DFT results

PET-OMat-S (machine-learned potential) gives Li substituting for V in V in Im-3m (1 in 32) a substitutional energy of 1.63 eV.
DFT-LDA predicts that TiSnGe2O8 in Immm (remark: doubtful: it includes the strain energy of another functional's geometry) has a formation enthalpy of -2.37 eV atom⁻¹.